DFT results

At the rVV10+SOC level, a (001) slab of monoclinic Au$_6$Ag$_2$Zn$_3$ (space group C2/m) (film thickness 10.3 Å) shows a DOS within ~0.2 eV of E$_F$ of 0.317 states/eV per atom.
According to rVV10, orthorhombic GdTe$_3$ (space group Cmcm) has a DOS within ~0.2 eV of E$_F$ of 0.288 states/eV per atom, a spin polarisation of the electronic states near the Fermi level of 2.30 % and a highest spin moment of any atom of 6.978 μB.
At the HSE level, a (100) film of Ta$_2$Al$_3$ (≈9 Å thick, Al → Ru substitution at the outermost Al sites) shows a DOS within ~0.2 eV of E$_F$ of 0.441 states/eV per atom.
According to r²SCAN+rVV10, tetragonal TaCo$_8$ (space group I4/mmm) has a DOS within ~0.2 eV of E$_F$ of 0.943 states/eV per atom, a spin polarisation of the electronic states near the Fermi level of -69.84 % and a highest spin moment of any atom of 1.675 μB.
According to r²SCAN+SOC, a (0001) slab of rhombohedral Rh$_3$Ga$_2$Al$_2$ (space group R$\bar{3}$m) (film thickness 13.5 Å) has a DOS within ~0.2 eV of E$_F$ of 0.473 states/eV per atom.
At the rev-vdW-DF2 level, a sheet of triclinic WReTe$_4$ (space group P$\bar{1}$) (2-layer-thick film) shows a DOS within ~0.2 eV of E$_F$ of 0.320 states/eV per atom.
According to v2-sregTM, a (110) slab of tetragonal PdAgZn$_2$ (space group P4/mmm) (film thickness 8.0 Å) (remark: doubtful) has a DOS within ~0.2 eV of E$_F$ of 0.335 states/eV per atom.
According to PBEsol+D4, UBiTe (space group P4/nmm) has a DOS within ~0.2 eV of E$_F$ of 2.542 states/eV per atom, a spin polarisation of the electronic states near the Fermi level of 89.58 % and a highest spin moment of any atom of 2.428 μB.
At the GGA-PBEsol level, a (010) slab of orthorhombic ZrTiPt$_2$Si$_2$ (space group Pmc2$_1$) (film thickness 22.3 Å) shows a DOS within ~0.2 eV of E$_F$ of 0.475 states/eV per atom.
According to r²SCAN+SOC, a (100) slab of tetragonal YRh$_2$B$_2$C (space group I4/mmm) (film thickness 7.5 Å) has a DOS within ~0.2 eV of E$_F$ of 0.301 states/eV per atom.
According to HSE, orthorhombic Ba$_2$IrO$_3$ (space group Immm) has a DOS within ~0.2 eV of E$_F$ of 0.225 states/eV per atom.
According to r²SCAN+D3(BJ), a (100) slab of monoclinic Ba$_2$Mg$_6$In (space group C2/m) (film thickness 21.2 Å) (remark: doubtful) has a DOS within ~0.2 eV of E$_F$ of 0.575 states/eV per atom.
According to r²SCAN, the (100) surface of Ba4Sr3Ca2 (space group C2/m) (9.0 Å film) has a DOS within ~0.2 eV of E$_F$ of 2.179 states/eV per atom.
At the LDA level, a (001) slab of cubic CaInF$_6$ (space group Fm$\bar{3}$m) (film thickness 8.6 Å) shows a DOS within ~0.2 eV of E$_F$ of 2.056 states/eV per atom.
According to SOGGA, monoclinic InAu$_2$SnBi (space group C2/m) has a DOS within ~0.2 eV of E$_F$ of 0.407 states/eV per atom.
According to vdW-DF-cx, the (001) surface of Ba2VO4 (space group I4/mmm) (6.6 Å film) has a DOS within ~0.2 eV of E$_F$ of 0.648 states/eV per atom, a spin polarisation of the electronic states near the Fermi level of 73.55 % and a highest spin moment of any atom of 0.617 μB.
According to LDA, a (100) slab of CrB-type VB (film thickness 4.5 Å) has a DOS within ~0.2 eV of E$_F$ of 0.948 states/eV per atom.
At the GGA-PBEsol level, a (11$\bar{2}$0) slab of hexagonal Ru$_2$IrCo (space group P$\bar{6}$m2) (film thickness 5.3 Å) shows a DOS within ~0.2 eV of E$_F$ of 1.577 states/eV per atom, a spin polarisation of the electronic states near the Fermi level of -4.34 % and a highest spin moment of any atom of 1.617 μB.
At the HSE level, a (11$\bar{2}$0) slab of rhombohedral MoNi$_2$Si$_3$ (space group R3m) (film thickness 5.6 Å) shows a DOS within ~0.2 eV of E$_F$ of 0.469 states/eV per atom.
According to r²SCAN+SOC, a (100) slab of tetragonal Ta$_4$Rh$_5$ (space group I4/mmm) (film thickness 4.2 Å) has a DOS within ~0.2 eV of E$_F$ of 0.726 states/eV per atom.
At the WC level, a (0001) film of NiCu$_2$Al$_2$ (slab thickness of about 10 Å, indexed in the ordered cell, Al atoms nearest the surface replaced with In) shows a DOS within ~0.2 eV of E$_F$ of 0.608 states/eV per atom.
At the r²SCAN level, a (11$\bar{2}$0) slab of AlB2-type BaGa$_2$ (film thickness 13.1 Å) shows a DOS within ~0.2 eV of E$_F$ of 0.759 states/eV per atom.
At the r²SCAN level, rhombohedral Ag$_4$In (space group R$\bar{3}$m) (remark: doubtful) shows a DOS within ~0.2 eV of E$_F$ of 0.315 states/eV per atom.
At the HSE level, a (0001) film of Au$_3$Sb$_2$ (around 8 Å in thickness) shows a DOS within ~0.2 eV of E$_F$ of 0.416 states/eV per atom.
According to r²SCAN, a (100) film of Mn$_2$Pt$_5$Zn (approx. thickness: 8 Å, orientation: {110} (parent cubic basis), substitution: Cr for outermost Mn) has a DOS within ~0.2 eV of E$_F$ of 0.785 states/eV per atom, a spin polarisation of the electronic states near the Fermi level of 24.05 % and a highest spin moment of any atom of 4.135 μB.
According to HSE, a (101) slab of tetragonal Ir$_2$AuSi$_2$ (space group I4/mmm) (film thickness 10.4 Å) has a DOS within ~0.2 eV of E$_F$ of 0.217 states/eV per atom.
According to GGA-PBEsol, a (10$\bar{1}$0) slab of rhombohedral Mg$_2$LaAu$_4$Zn (space group R$\bar{3}$m) (film thickness 3.9 Å) has a DOS within ~0.2 eV of E$_F$ of 0.472 states/eV per atom.
According to GGA-PBEsol, a (110) film of TiTaMn (≈11 Å thick, Mn → V substitution at the outermost Mn sites) has a DOS within ~0.2 eV of E$_F$ of 1.127 states/eV per atom.
At the r²SCAN level, the (010) surface of PtAg3 (space group C2/m) (5.7 Å film) shows a DOS within ~0.2 eV of E$_F$ of 0.241 states/eV per atom.
According to HSE12s, a (110) slab of B2 VTc (film thickness 6.3 Å) has a DOS within ~0.2 eV of E$_F$ of 0.617 states/eV per atom.
At the WC level, tetragonal LaCo$_2$As$_2$ (space group I4/mmm) shows a DOS within ~0.2 eV of E$_F$ of 0.546 states/eV per atom, a spin polarisation of the electronic states near the Fermi level of -2.81 % and a highest spin moment of any atom of 0.790 μB.
According to GGA-PBEsol, a (100) slab of tetragonal CaFeSn$_3$ (space group I4mm) (film thickness 9.4 Å) has a DOS within ~0.2 eV of E$_F$ of 0.750 states/eV per atom and a spin polarisation of the electronic states near the Fermi level of -35.39 %.